Calculated properties

crystal  space group  method  result
Fr₂Cd₂Te₂S  C2/m  r2SCAN+rVV10  mean Bader basin volume (Fr) 44.4 Å³; mean Bader basin volume (Cd) 22.6 Å³; mean Bader basin volume (Te) 48.7 Å³; mean Bader basin volume (S) 33.1 Å³
C₁₆H₁₀CdN₆S₂  P-1  r2SCAN+rVV10  energy above hull 286 meV/atom; cohesive energy 5.14 eV/atom; density 2.00 g/cm³